MoSiC₂ (space group R3m, rhombohedral) by PBE → average volume per atom 12 Å³ per atom
HgCd₃S₄ (space group Cm, monoclinic) by Stillinger-Weber (force field) → average volume per atom 25 Å³ per atom
MoWS₄ (space group Pmmn, orthorhombic) by PBE+D3(BJ) → average volume per atom 17 Å³ per atom
AlCoRuTa (space group P4mm, tetragonal) by MACE-MPA-0 (machine-learned potential) → average volume per atom 14 Å³ per atom